{"formula": "In3AlO6", "sg": "Cm", "xc": "PBEsol", "ΔEf [eV per atom]": -1.9}